{"formula": "Hf2STe3", "sg": "C2/m", "case": "+1% isotropic strain within the (100) plane", "xc": "r2SCAN+D3(BJ)", "remark": "doubtful: the result may have an error that comes from the set-up or the analysis", "longest Hf–X distance (X = first-shell neighbor) [angstrom]": 2.922}